compound & space group & system & functional & remark & result \\
\hline
one He atom on free-standing monolayer 1H-MoS2 with one Mo vacancy & - & - & HSE06-D3(BJ) on r2SCAN+rVV10 geometries & r2SCAN+rVV10 missed its lab check on the few such cases measured; partly strain, at r2SCAN+rVV10's lattice constant & permeation transition-state energy relative to the gas phase 1.27 eV; ΔE‡ for passage through the sheet from the physisorption well 1.30 eV; energy needed to climb from the intrapore minimum to the highest point on the way through 0.67 eV \\
Fe(CO)$_{2}$ → Fe(CO) + CO (gas phase) & - & - & CCSD(T)//ωB97X-D3(BJ) & not checked against measurements; some of this molecule's thresholds have a large triples correction; spin-contaminated; a ground state's spin is unsure & dissociation energy at 0 K 1.65 eV \\
gaseous Mo(NtBu)2(NMe2)⁻ & - & singlet, anion of: bis(tert-butylimido)(dimethylamido)molybdenum & ωB97X-D3(BJ) & - & shortest central atom–ligand distance d(Mo–N) 1.759 Å; center-to-ligand d$_{max}$(Mo–N) 1.990 Å; smallest nitrogen–molybdenum–nitrogen angle 119 degrees; widest N–Mo–N angle 121 degrees \\
bare tungsten(110) & - & tetrakis(dimethylamido)hafnium adsorbed on a full inhibitor layer of benzaldehyde (bound by benzaldehyde → C7H5O* + ½ H2; 2.0 per nm²), less one molecule per cell,, 1.48 nm² surface unit cell, gas-phase pressure of 10 Pa & transition-state theory on rev-vdW-DF2//r2SCAN+rVV10 & not checked against measurements; with estimated vibrations & lg θ$_{eq}$ for molecular adsorption at 250 °C, with no reactions considered -0.5 \\
Mo(NMe2)4 adsorbed on diamond(100)-(2×1), with one H on each dimer atom & - & non-dissociative adsorption, θ = 0.99 nm⁻² & ωB97M-V//r2SCAN+rVV10 & not checked against measurements & adsorbate binding energy E$_{b}$ (more negative = stronger binding) -0.75 eV \\
WC & P-6m2 & cleavage on the (11-20) plane, WC-type structure, cut between atomic planes 1.46 Å apart, with W and C outermost on both sides & DFT-r2SCAN & r2SCAN probably overstates the clean faces' magnetism & rigid decohesion energy at an opening of 0.15 Å 0.315 J m-2; rigid decohesion energy at an opening of 0.3 Å 1.073 J m-2; rigid decohesion energy at an opening of 0.45 Å 2.056 J m-2; rigid decohesion energy at an opening of 0.55 Å 2.760 J m-2; rigid decohesion energy at an opening of 0.6 Å 3.113 J m-2; rigid decohesion energy at an opening of 0.8 Å 4.468 J m-2 \\
adlayer of HfCp on Si-terminated HfSi(210) (axes b < c < a) & - & 1.07 nm² surface supercell & RPBE//rev-vdW-DF2 & not checked against measurements & mean energy of formation per adsorbate from Hf(s), CH$_{4}$(g) and H$_{2}$(g) at 0.9 per nm² 5.72 eV; mean energy of formation per adsorbate from Hf(s), CH$_{4}$(g) and H$_{2}$(g) at 2.8 per nm² 5.64 eV; mean energy of formation per adsorbate from Hf(s), CH$_{4}$(g) and H$_{2}$(g) at 3.7 per nm² 5.88 eV; mean energy of formation per adsorbate from Hf(s), CH$_{4}$(g) and H$_{2}$(g) at 4.7 per nm² 6.45 eV \\
bare, unpassivated (001) surface of the C54 polymorph of TiSi$_{2}$ & - & surface Ti atom (bonded to 8 Si, and to 2 C of the adsorbate; level with the adsorbate-free surface's top heavy atom) beside intact adsorbed thiophene, surface concentration Γ = 0.64 nm⁻² & r2SCAN ΔSCF on r2SCAN+rVV10 geometries & its lab check passed, but had no case like this; the thin slab distorts; the surface is metastable, as it has a lower form & binding energy offset of the titanium 2p3/2 photoemission peak from the substrate's own peak 0.44 eV; initial-state contribution to the Ti 2p3/2 core-level shift relative to the substrate peak 0.78 eV; Ti 2p3/2 final-state shift vs. the substrate line -0.34 eV \\
the aqueous cleavage of the Mo-O bond of MoO2(OH)-OMoO2OH (a cluster model of MoO3) by HF with H3O⁺ & - & 3 further explicit waters, etchant at 1 mol/L, its parts already together, a path on which the metal first binds the new group & ωB97M-V/SMD//B3LYP-D4 & this method missed its lab check; rough, as its top isn't a saddle; B3LYP-D4 and ωB97M-V disagree, so the saddle may be misplaced; the metal has fewer neighbors than in many solids, so may react far more easily than its film; the metal may hold too few waters; ωB97M-V's barriers on metals are below measured ones; forms with a further bridge, which can be much lower, were left out & gas-phase electronic energy term in the Gibbs free energy barrier ΔG‡ at 25 °C 26.9 kJ/mol; continuum solvation correction ΔΔG_solv to the free-energy barrier at 25 °C -70.8 kJ/mol; zero-point energy contribution to the Gibbs free energy of activation at 25 °C 21.6 kJ/mol; finite-temperature enthalpy correction to the Gibbs free energy barrier (without ZPVE) at 25 °C -2.1 kJ/mol; entropic contribution (−TΔS‡) to the Gibbs free energy of activation at 25 °C 61.6 kJ/mol \\
SiH$_{4}$ on OH-terminated hexagonal La$_{2}$O$_{3}$(0001) with 10.0 OH per square nanometre & - & non-dissociative adsorption, θ = 0.83 nm⁻² & rev-vdW-DF2//r2SCAN+rVV10 & not checked against measurements; one of several forms of this termination; the surface is metastable, as it has a lower form & adsorbate binding energy E$_{b}$ (more negative = stronger binding) -0.25 eV \\
amorphous HfO$_{2}$/amorphous In$_{2}$O$_{3}$ heterostructure & - & In atom (bonded to 4 O at 2.06 to 2.31 Å and 1 N at 2.13 Å; bonded to the added N; 2.4 Å into the amorphous In2O3 from the interface) at an O vacancy with added NH (charge +2; 1.3 Å into the amorphous In2O3 from the interface) in a stack & PBEsol ΔSCF on HSE06 geometries & atoms' shifts narrowly missed their lab check; one small model of the interface; includes a wider rearrangement of the stack & ΔE$_{B}$(In 3d) relative to the same atom in the defect-free system 0.18 eV; In 3d initial-state shift referenced to the same atom without the defect 0.25 eV; In 3d chemical shift due to final-state effects, relative to the same atom in the defect-free system -0.07 eV \\
a single Mo adatom on Cu(110) & - & - & transition-state theory on r2SCAN+rVV10 & this method missed its lab check on barriers; the adatom is metastable, as it's lower once it enters or rearranges the surface; functionals disagree on its spin & adatom hop rate per path along the second-easiest diffusion direction at 25 °C 9.2e-10 s⁻¹; adatom hop rate per path along the second-easiest diffusion direction at 100 °C 2e-05 s⁻¹; adatom hop rate per path along the second-easiest diffusion direction at 250 °C 1.7 s⁻¹; adatom hop rate per path along the second-easiest diffusion direction at 400 °C 960 s⁻¹ \\
second intermediate in the aqueous cleavage of the Ge-H bond of Ge(GeH3)F2-H (a cluster model of germanium) by F⁻ & - & 3 further explicit waters, etchant at 1 mol/L, associative path; at this point: adduct & B3LYP-D4/C-PCM & - & Ge(central)–H(leaving) bond length 1.569 Å; interatomic distance between Ge and O in the new bond 2.255 Å; angle between the newly formed bond and the leaving-group bond 85 degrees \\
the reaction CH3C(CH2)C(CH3)CH3* → dmbd* + H* on Ru/Si-terminated CsCl-type RuSi(110) & - & dmbd: 2,3-dimethylbutadiene & RPBE//rev-vdW-DF2 & not checked against measurements & surface reaction energy ΔE, each adsorbate in its own cell 0.11 eV \\
am-InGaZnO$_{4}$ with a surface OH concentration of 6.9 per nm² & - & O atom (in MoO2; bonded to Mo; accepting an H bond from O; one of 2 alike) of the adsorbed product of the step O-H* + O-MoO2Cl* → (O)2MoO2* + HCl (earlier: MoO2Cl2 binds at O-H and loses Cl as HCl), surface concentration Γ = 0.86 nm⁻² & PBEsol ΔSCF on r2SCAN+rVV10 geometries & not checked against measurements; one small patch, and a learned potential made the glass; the surface is metastable, as it has a lower form; the product may have lower forms & O 1s core-level shift (CLS) from the line of O bound to Mo in gas-phase MoO$_{2}$Cl$_{2}$ -3.12 eV \\
NH$_{2}$- and NH-covered beta-phase Si$_{3}$N$_{4}$(0001) (6.0 and 6.0 per nm², respectively) & - & surface N atom (bonded to 2 H and Si, and to Ga of the adsorbate; donating an H bond to N; level with the adsorbate-free surface's top heavy atom) beside the adsorbed product of the step N-GaEt2* + NH3 → N-GaEt(NH2)* + C2H6 (earlier: GaEt3 binds at N-H and loses Et as C2H6), surface concentration Γ = 0.67 nm⁻² & HSE06 ΔSCF on r2SCAN+rVV10 geometries & its lab check passed, but had no case like this; the product may have lower forms & N 1s core-electron binding energy (CEBE) from the adsorbate-free substrate's vacuum level on a scale anchored to one measured line 403.05 eV; binding energy offset of the nitrogen 1s photoemission peak from the substrate's own peak 2.61 eV \\
gas-phase reaction MoF5(NEtMe) → MoF5 + NEtMe & - & - & CCSD(T)//PBE0-D3(BJ) & not checked against measurements & bond dissociation enthalpy at 298 K 224.1 kJ/mol \\
gaseous LuBr2⁺ & - & singlet, cation of: lutetium dibromide & ωB97X-D3(BJ) & - & zero-point energy 0.039 eV \\
vacant O site near the interface of amorphous Al$_{2}$O$_{3}$ on bixbyite-phase In$_{2}$O$_{3}$(001) & - & 7.2 Å into the bixbyite In2O3 from interface 2, total charge +1, reaction: H in the O vacancy → the vacancy + H on a nearby anion & DFT-r2SCAN & one path at one site in one model; may include a change elsewhere in the stack; an end point may not be fully relaxed; only H's modes are counted; not checked against measurements & ZPE correction to E$_{a}$,fwd with ordinary hydrogen (protium) -0.045 eV; ΔZPE of the forward barrier for D -0.032 eV; ZPE correction to the reverse activation energy (H) -0.191 eV; zero-point correction to the reverse barrier with deuterium -0.135 eV; ΔE$_{ZPE}$ (reaction, H) 0.146 eV; reaction ZPE change, products minus reactants, with D 0.104 eV \\
Si(100)-(2×1), NH$_{2}$ + H on every dimer, non-alternating (all NH$_{2}$ on the same side of the dimer row) & - & reaction N-H* + Hf(NEtMe)4 → N-Hf(NEtMe)3* + HNEtMe (first ligand exchange), surface cell area 1.18 nm² & r2SCAN+rVV10 & crowded by its periodic images & zero-point energy correction to the activation energy from the adsorbed state -0.12 eV; ZPE contribution to the saddle-point energy relative to the separated reactants -0.09 eV \\
gas-phase ligand exchange SiCl4 + SiH2Cl2 → SiHCl3 + SiHCl3 & - & - & CCSD(T)//ωB97X-D3(BJ) & not checked against measurements & ΔH of reaction at 298 K -7.2 kJ/mol \\
reaction MoCp(CO)2(NO)(g) + 11/3 O3(g) → Mo(s) + 7 CO2(g) + 5/2 H2(g) + 1/2 N2(g) & - & - & ωB97M-V with measured sublimation enthalpies & this method missed its lab check & heat of reaction at 298 K (ΔH) -33.36 eV \\
CuAl$_{2}$ & I4/mcm, no. 140 & C-H pair (interstitial C and interstitial H), structure: θ phase, supercell: 96 sites, pair distance: 4.55 Å, shared host neighbours: none, C coordination: 4 Al, H coordination: 2 Al & DFT-r2SCAN & - & relaxation volume change ΔV$_{rel}$ on pairing 0.1 Å3; greatest distance moved by a host atom 0.29 Å; Bader charge on C -2.62 e; d$_{min}$(C-Al) 1.95 Å; Bader charge on H -0.90 e; d$_{min}$(H-Al) 1.64 Å \\
O at an interstitial site in amorphous In-Zn oxide (In:Zn = 1:5 at. ratio) & - & at a site where it rests at charge 0 as a peroxide ion, with O bonded to Zn at 1.96 Å, Zn at 2.01 Å, Zn at 2.17 Å, and O bonded to Zn at 2.05 Å, In at 2.20 Å & DFT-r2SCAN & a learned potential made the glass; not checked against measurements, and a related check on crystals missed; one site in one model & charge-state transition level (0/2−) referenced to the VBM 0.35 eV \\